DFT results

We ran TASK on r²SCAN geometries on ZnO in the P63mc structure containing 5.9×10²⁰ antimony impurities per cubic centimeter on 1.39% of the zinc lattice positions (regular array of uncharged dopant atoms, r2SCAN-optimized cell of the undoped host, site point group 3m, spin-orbit effects omitted) (remark: not checked against measurements; another form is close in energy, and other methods may prefer it) and found that its ε_F − ε_c is 0.636 eV.